{"compound": "amorphous SiO2 with 4.1×10¹⁴ OH/cm²", "system": "reaction O-[C8H11O2Si]* + MoO2Cl2 → O-MoOCl2(O[C8H11O2Si])* at a full inhibitor layer of trimethoxy(phenyl)silane (bound by SiPh(OMe)3 + H* → SiC8H11O2* + CH4O; 2.1 per nm²), less one molecule per cell,, 1.45 nm² cell", "method": "HSE06-D3(BJ)//r²SCAN+rVV10", "remark": "not checked against measurements; one patch of a glass that a learned potential made; the reference layer relaxed to a lower form; the slab has a lower form", "transition-state energy (relative to the separated reactants) [eV]": 0.86, "activation barrier (from the adsorbed state) [eV]": 1.96, "reaction energy (from the separated reactants to the adsorbed products) [eV]": -0.11}
{"compound": "Ru(0001) (clean surface)", "system": "reaction Ru(EtCp)2 → C14H17Ru* + H* (by C-H scission; Ru(EtCp)2 = bis(ethylcyclopentadienyl)ruthenium) at a full inhibitor layer of iodoethane (bound by EtI → C2H4* + I* + ½ H2; 2.5 per nm²), 1.57 nm² cell", "method": "rev-vdW-DF2//r²SCAN+rVV10", "remark": "not checked against measurements; the inhibitors move aside, over an unknown barrier", "transition-state energy (relative to the separated reactants) [eV]": 0.60, "activation barrier (from the adsorbed state) [eV]": 1.40, "shift of the transition-state energy by the inhibitor (inhibited less uninhibited surface, each at its best site) [eV]": 2.43, "reaction energy (from the separated reactants to the adsorbed products) [eV]": 0.16}